Computed values

* Pd6Hf5Mg in Immm, No. 71: r²SCAN wavelength (dip in reflectance) 390 nm, reflectance (dip in reflectance) 28 %
* IrRuFeTi in F-43m, No. 216: r²SCAN shear modulus 120 GPa, Young's modulus 309 GPa, Poisson ratio 0.29, density 11.8 g/cm³, hydrostatic bulk modulus 242 GPa, universal anisotropy index 0.03
* PuAg2O4 in P2/m, No. 10: r²SCAN volume 18.4 Å³ per atom
* SnNaCs2Sb2 in Ibam, No. 72: r2SCAN+rVV10 interband ε2 (3 eV) 11, interband ε2 (5 eV) 6.5
* RuTiBiO6 in P312, No. 149: r²SCAN mean Bader charge (Bi) 2.13 e, mean Bader charge (Ti) 2.34 e, mean Bader charge (Ru) 2.13 e, mean Bader charge (O) -1.10 e
* In2AuLiTe4 in I-42m, No. 121: r2SCAN+rVV10 band centre from the valence band top (filled shells, Te 5s) -11.18 eV, electrons per atom (filled shells, Te 5p) 4.5, band centre from the valence band top (filled shells, Te 5p) -2.58 eV
* AmNa2IO6 in R-3, No. 148: r²SCAN sizes of spin moments (with spin-orbit coupling, Am) 5.17 μB, net spin moment (with spin-orbit coupling) 5.82 μB per formula unit
* NbCuAl in Amm2: r²SCAN states at the Fermi level 0.46 per eV per atom
* cubanite (CuFe2S3) in Pnma: r²SCAN mean electron effective mass 2.30 electron masses
* PdPtAg in P3m1: r²SCAN nearest neighbours (Ag–Ag) 2.78 Å, nearest neighbours (Pd–Pd) 2.78 Å, nearest neighbours (Pt–Pt) 2.78 Å
* Mn11HfB in P1, No. 1: r²SCAN net spin moment (with spin-orbit coupling) 3.36 μB per formula unit
* CrLi2F6 in P2_1/c, No. 14: r2SCAN+U Curie temperature 6.0 K, mean field temperature 8.1 K, Curie Weiss temperature 8.1 K, magnon bandwidth 3.6 meV, spin wave stiffness 7.7 meV Å², exchange stiffness 0.07 pJ/m